Formula, System, Functional, Remark, Stable charge with the Fermi level at the VBM of orthorhombic Hf0.5Zr0.5O2 [e]
V_O + N near the interface of o-Hf0.5Zr0.5O2(100) on amorphous SiO2, "in orthorhombic Hf0.5Zr0.5O2, 0.3 Å from interface 1", TASK, one site in one model; shallow levels aren't counted; the passivant doesn't stay bonded at the defect; includes a wider rearrangement of the stack; a more oxidized form may be more stable; its depth differs with its charge, 5